Computed values

| crystal | space group | case | method | remark | result |
|---|---|---|---|---|---|
| clean (-111)-oriented slab of monoclinic ZrO2 | - | reaction Zr* + 2 GaCl3(g) → [2 Ga in Zr's place, with 2 Cl adsorbed]* + ZrCl4(g) at a top Zr atom (originally bonded to 6 O), 1.33 nm² cell | rev-vdW-DF2//r2SCAN+rVV10 | not checked against measurements | conversion-step reaction energy (negative = exothermic) -0.52 eV |
| amorphous ternary oxide containing gallium and zinc in a mole ratio of 1 to 2 | - | O atom (bonded to 2 Ga and 1 Zn; 2.49 Å from the defect) at interstitial H (charge -1; as a hydroxyl; nearest metals Ga at 2.3 Å, Ga at 2.5 Å, Ga at 2.5 Å, Zn at 3.0 Å and Zn at 3.5 Å) | DFT (r2SCAN) | such values missed their lab check; a learned potential made the glass; metals trap two of the electrons, and in HSE06 such forms are almost never as stable as charge +1 | NQCC C_Q for ¹⁷O 6.06 MHz; asymmetry parameter η of the electric field gradient tensor 0.46 |
| pyridine adsorbed on hydroxylated α-Al2O3(0001), with 5.1 terminal OH and 5.1 bridging OH per nm² | - | coverage 0.73 per nm², intact | HSE06-D3//r2SCAN+rVV10 | not checked against measurements; a bond of the surface opens | adsorption energy (negative if bound) -1.41 eV |
| the reaction Ru(C2H5)F4* → RuF4* + C2H5* on Al/Ru-terminated RuAl(110) | - | - | r2SCAN+rVV10//rev-vdW-DF2 | this method puts whole depositions too far uphill; the energy of spin polarization is rev-vdW-DF2's; the slab's lower magnetic state isn't used | reaction energy at infinite separation of the adsorbed species -0.45 eV |
| a Si vacancy near the interface of SiO2 on Si0.5Ge0.5(001) strained to Si | - | 2.2 Å into the Si0.5Ge0.5 from interface 1, at a site bonded to 2 Ge + 2 Si | HISS | one site in one model; not converged with the cell's size; the same calculation in HSE06 missed its lab check | 0/-1 trap level above the Si0.5Ge0.5 valence band edge 0.46 eV |
| amorphous ternary oxide containing indium and gallium in a mole ratio of 3 to 1 | - | In atom (bonded to 6 O; 3.85 Å from the defect) at interstitial H (charge +1; as a hydroxyl; nearest metals In at 2.4 Å, In at 2.4 Å, In at 2.8 Å, In at 2.9 Å and In at 2.9 Å) | HSE06 on r2SCAN geometries | such values missed their lab check, which had only other elements; a learned potential made the glass | C_Q(¹¹⁵In) -134 MHz |
| ordered Hf0.5Zr0.5O2 | Pc, monoclinic | N interstitial (N_i), net spin 0 μB at charge +5 and 1 μB at charge +4, in a metastable form at charge +5 | hybrid DFT (HSE06) | a lower electronic state was found; one charge is never the lowest (negative U); an unsure charge correction; a lower structure may be missing; such energies were too low in their lab check | vertical luminescence energy for conduction-band electron capture, initial defect charge +5 3.73 eV |
| substitutionally F-doped Zn2SnO4 (P4122) (6.25% of O sites, 3.1×10²¹ cm⁻³) | - | periodic array of neutral dopants, site beside 3 Zn and 1 Sn, at the undoped r2SCAN lattice, site symmetry 1, no spin-orbit coupling | HSE06 on r2SCAN geometries | not checked against measurements; another form is close in energy, and other methods may prefer it | Fermi level relative to the conduction band minimum in the rigid-band model of the undoped host with the same number of electrons 1.938 eV; rigid-band density of states at the Fermi level of the undoped host at the same electron concentration 3.4e+21 per eV per cm³ |
| o-Hf0.5Zr0.5O2(100)/a-SiO2 heterostructure | - | Hf atom (bonded to 5 O at 1.99 to 2.46 Å and 2 F at 2.16 to 2.26 Å; bonded to the added F; 0.7 Å into the orthorhombic Hf0.5Zr0.5O2 from the interface) at an O vacancy with added 2 F (charge 0; 0.7 Å into the orthorhombic Hf0.5Zr0.5O2 from the interface) in a stack | r2SCAN ΔSCF on HSE06 geometries | atoms' shifts narrowly missed their lab check; one small model of the interface; the alloy is an ordered stand-in; the frozen core made Hf's shifts 21% too large in test molecules | Hf 4f core-level shift relative to the same atom in the defect-free structure 0.69 eV |
| amorphous mixed oxide of indium, gallium and zinc in the atomic proportions 1:4:1 | - | Ga atom (bonded to 4 O at 1.84 to 1.88 Å), defect-free, quenched sample 8 | DFT (r2SCAN) | such values missed their lab check; a learned potential made the glass | ⁷¹Ga quadrupolar coupling constant C_Q 19.5 MHz; asymmetry parameter η of the electric field gradient tensor 0.74 |
| bulk AlSb (F-43m) in which 3.12% of the aluminum sites are occupied by germanium (impurity density 5.4×10²⁰ cm⁻³) | - | periodic array of neutral dopants, at the undoped r2SCAN+rVV10 lattice | DFT (r2SCAN) | not checked against measurements | direction-averaged linear strain of the lattice at zero stress 0.072 %; linear lattice dilation per unit dopant density 1.35 Å^3; calculated lattice-strain contribution to the doping-induced band gap change 0.003 eV |
| amorphous Ga2O3 | - | O atom (bonded to 3 Ga; 2.72 Å from the defect) at interstitial H (charge -1; as H on metal; nearest metals Ga at 1.5 Å, Ga at 2.2 Å, Ga at 2.7 Å, Ga at 2.8 Å and Ga at 2.9 Å) | DFT (r2SCAN) | not checked against measurements; a learned potential made the glass; usually not the lowest form at this charge; without the cell's charged background, about 0.2 eV higher per unit of positive charge; with the core hole its sign may differ | O 1s binding energy shift in the initial-state approximation, relative to the O mean in the pristine film 0.71 eV; initial-state oxygen 1s core-electron binding energy minus that of the same atom without the defect 0.03 eV |